Simulation summary

Task: estimate the PET-OMAD-S (machine-learned potential) result for Mn [#166] (+1% isotropic strain within the (0001) plane) (remark: without LO-TO splitting).
Answer: ω_max(Γ) 301 cm-1